Computed values

compound, symmetry, functional, remark, enthalpy of mixing ΔH_mix from the P2/m end members Bi₂Sb₂SeTe₅ and Bi₂As₂SeTe₅ [meV per atom]
AsBi₂SbSeTe₅, "Pm, #6", HSE, doubtful: it includes the strain energy of another functional's geometry, -1.536